DFT results

According to DFT-r2SCAN, scandium replacing carbon in 4H-silicon carbide (on the 2b site with 4 Si neighbours at a mean 1.88 Å) has a nearest-neighbour Sc–C distance, charge state 0 of 2.22 angstrom and a displacement of Sc from the lattice site in charge state 0 of 1.46 angstrom.